Task: estimate the r²SCAN+rVV10 result for amorphous Zn0.69In0.2Ga0.06Si0.05O1.18 (remark: a learned potential made the glass; this method failed its lab check; its conductivities tend to be low).
Answer: Allen-Feldman thermal conductivity at room temperature 0.738 W/(m·K) and α(300 K) 0.282 mm²/s

Q: What does r²SCAN+rVV10 give for amorphous Zn0.54In0.31Al0.15O1.23 (remark: a learned potential made the glass)?
A: The average Al Born effective charge Z* is 2.72 e, the average In Born effective charge Z* is 3.17 e, the average O Born effective charge Z* is -2.05 e and the average Zn Born effective charge Z* is 2.09 e.